Simulation summary

m-HfO2, Cu at an interstitial site paired with an Y-on-Hf substitution, charge -1, spin 1/2, about C1 symmetry, nucleus: Y with 7 O at 2.17 to 2.33 Å, part of the defect, 3.39 Å from the atom with the most spin by HSE (remark: hardly checked against measurements for such a metal; this charge is never the stable one; the isotropic part lacks core polarization) => ⁸⁹Y isotropic hyperfine coupling constant -0.05 MHz, ⁸⁹Y uniaxial hyperfine constant (A∥ − a_iso)/2 -0.06 MHz
α-cristobalite SiO2(101) with a single-silanol surface concentration of 4.9 × 10¹⁴ cm⁻², reaction O-H* + Ti(C5Me5)(OMe)3 → O-Ti(C5Me5)(OMe)2* + MeOH (first ligand exchange), A_cell = 1.63 nm² by r2SCAN+rVV10 => slab HOMO energy vs. vacuum before reaction -8.31 eV, energy of the slab's lowest unoccupied state relative to the vacuum level before reaction -1.60 eV, out-of-plane dipole moment change per cell from the starting surface to the transition state (outward positive) 0.60 e Å, Hirshfeld charge on the reacting H atom in the transition state 0.09 e